Calculations on the etch step (*Si)3Si• + SF6(g) → (*Si)3SiF + SF5(g) (the dangling bond taking F from SF6) on F-terminated Si(111) with one F per top-layer Si atom (1.15 nm^2 surface supercell) with transition-state theory on HSE06-D3(BJ)//r²SCAN+rVV10 with a ωB97M-V cluster correction (remark: r2SCAN+rVV10 missed its lab check on barriers; semilocal DFT tends to lower or remove radicals' barriers) yield a base-10 logarithm of the forward rate per unoccupied site in s⁻¹, from the gas at 1 Torr, 25 °C of -6.7, a base-10 logarithm of the forward rate per unoccupied site in s⁻¹, from the gas at 1 Torr, 250 °C of -2.3, a base-10 logarithm of the forward rate per unoccupied site in s⁻¹, from the gas at 1 Torr, 600 °C of 0.3, a log10 of the rate constant (s⁻¹) from the adsorbed state at 25 °C of 1.4 and a log10 of the rate constant (s⁻¹) from the adsorbed state at 250 °C of 6.5. Calculations on the etch step (*O)3SiF + ClF3(g) → (*O)2SiF2 + *OClF2 (ClF3 breaking the Si-O back bond) on α-cristobalite SiO2(101) with 4.9 F per nm² (1.63 nm² cell) with transition-state theory on r²SCAN+rVV10 (remark: this method missed its lab check on barriers; a lower path may exist) yield a log10 of the forward rate per vacant site (s⁻¹) from the gas at a reactant partial pressure of 1 Torr and 25 °C of -7.3, a log10 of the forward rate per vacant site (s⁻¹) from the gas at a reactant partial pressure of 1 Torr and 250 °C of -3.9, a log10 of the forward rate per vacant site (s⁻¹) from the gas at a reactant partial pressure of 1 Torr and 600 °C of -1.9, a log10 of the rate constant in s⁻¹ for reaction from the adsorbed state at 25 °C of -1.8, a log10 of the rate constant in s⁻¹ for reaction from the adsorbed state at 250 °C of 3.8 and a log10 of the rate constant in s⁻¹ for reaction from the adsorbed state at 600 °C of 6.7.